DFT results

Calculations on a (0 0 1) slab of RbIrSn$_4$ (space group I4/mcm) with DFT-PBE yield a specific surface energy of 0.2 J/m^2.
With r²SCAN+rVV10, we obtain for a (0 0 1) slab of KTh$_2$C$_2$Te$_2$ (space group C2/m) (another cut) a specific surface energy of 0.9 J/m^2.
With DFT (r2SCAN), we obtain for the (001) surface of Ce2N2Te (space group I4/mmm) a specific surface energy of 0.6 J/m^2.
Calculations on a (0 0 1) slab of Ba$_4$Ge$_4$H (space group Pmc2$_1$) with r²SCAN+rVV10 yield a specific surface energy of 0.5 J/m^2.
With DFT (r2SCAN), we obtain for a (0 0 1) slab of ordered Mg$_{0.75}$Hg$_{0.25}$Pt (space group P4/mmm) a specific surface energy of 1.1 J/m^2.
Calculations on a (0 1 0) slab of PrNiH$_4$ (space group Cmcm) (no spin) with DFT (r2SCAN) yield a specific surface energy of 0.8 J/m^2.
With r²SCAN+rVV10, we obtain for the (001) surface of Os2TlP2 (space group I4/mmm) a specific surface energy of 0.4 J/m^2.
Calculations on a (2 1 0) slab of BaPtGe (space group P2$_1$3) with DFT-PBE yield a specific surface energy of 0.8 J/m^2.
Calculations on a (2 2 1) slab of LaPt$_3$ (space group Pm-3m) (another cut) with DFT (r2SCAN) yield a specific surface energy of 1.4 J/m^2.
Calculations on a (1 0 -1) slab of CaO$_2$ (space group C2/c) with r²SCAN+rVV10 yield a specific surface energy of 0.7 J/m^2.
With DFT (r2SCAN), we obtain for the (112) surface of HoPd2Si2 (space group I4/mmm) a specific surface energy of 1.5 J/m^2.
Calculations on a (1 1 0) slab of Cs$_2$GeI$_4$ (space group I4/mmm) with optB86b-vdW yield a specific surface energy of 0.2 J/m^2.
With r²SCAN+rVV10, we obtain for a (0 0 1) slab of CsBaAs (space group P4/nmm) a specific surface energy of 0.3 J/m^2.
With r²SCAN+rVV10, we obtain for a (01-11) slab of 2H-CdI$_2$ (space group P-3m1) a specific surface energy of 0.2 J/m^2.
With DFT (r2SCAN), we obtain for a (21-30) slab of HfZr$_2$ (space group P-6m2) a specific surface energy of 2.0 J/m^2.
With DFT (r2SCAN), we obtain for a (10-17) slab of Al$_3$IrO$_6$ (space group R3) (remark: may be polar) a specific surface energy of 2.2 J/m^2.